Calculations on NiS6V3 (space group P-1) with r2SCAN yield a states at the Fermi level of 0.42 per eV per atom.

Calculations on TiV7 (space group R-3m) with r2SCAN yield a states at the Fermi level of 1.36 per eV per atom.

Calculations on BiGe2Sc5 (space group I4/mcm) with r2SCAN yield a states at the Fermi level of 0.69 per eV per atom.

With r2SCAN, we obtain for HfNb4Ta5 (space group P4/mmm) a states at the Fermi level of 1.32 per eV per atom.

Calculations on Ga2IrTi3 (space group C2/c) with r2SCAN yield a states at the Fermi level of 0.70 per eV per atom.

Calculations on BaGe2Zn3 (space group C2/m) with r2SCAN yield a states at the Fermi level of 0.20 per eV per atom.

Calculations on Mo5Nb7 (space group Cmmm) with r2SCAN yield a states at the Fermi level of 0.70 per eV per atom.

With r2SCAN, we obtain for NiRuSc (space group Imma) a states at the Fermi level of 0.81 per eV per atom.

Calculations on Hf6IrSb2 (space group P-62m) with r2SCAN yield a states at the Fermi level of 0.50 per eV per atom.

Calculations on Ge2Mn2Tm (space group I4/mmm) with r2SCAN yield a states at the Fermi level of 0.52 per eV per atom.

With r2SCAN, we obtain for AsBCrO (space group Pmc21) a states at the Fermi level of 0.13 per eV per atom.

Calculations on CrMnSc (space group I212121) with r2SCAN yield a states at the Fermi level of 0.43 per eV per atom.

Calculations on IrMn5 (space group Cmmm) with r2SCAN yield a states at the Fermi level of 0.40 per eV per atom.

With r2SCAN+rVV10, we obtain for Te4V (space group P4/nbm) a states at the Fermi level of 0.20 per eV per atom.

With r2SCAN, we obtain for Au2BaCaGa2 (space group P-3m1) a states at the Fermi level of 0.73 per eV per atom.

With r2SCAN+rVV10, we obtain for Ag3Cl6Hg (space group P21/c) a states at the Fermi level of 0.55 per eV per atom.

With r2SCAN, we obtain for ordered Hf0.5Ti0.5Ru (space group Fm-3m) a states at the Fermi level of 0.16 per eV per atom.

With r2SCAN+rVV10, we obtain for AuBa3Bi3 (space group Imm2) a states at the Fermi level of 0.13 per eV per atom.

Calculations on CCoLa2Ni (space group P4/mmm) with r2SCAN yield a states at the Fermi level of 0.48 per eV per atom.

Calculations on O3Pd2 (space group C2/m) with r2SCAN yield a states at the Fermi level of 0.15 per eV per atom.

With r2SCAN, we obtain for CrIr6Mn (space group P4/mmm) a states at the Fermi level of 0.75 per eV per atom.

Calculations on Y5Cu2Au3Al15 (space group I4mm) with r2SCAN yield a states at the Fermi level of 0.23 per eV per atom.

Calculations on ZrTiV4 (space group I-4m2) with r2SCAN yield a states at the Fermi level of 1.65 per eV per atom.

Calculations on CrS8V3 (space group P-6m2) with r2SCAN+rVV10 yield a states at the Fermi level of 0.11 per eV per atom.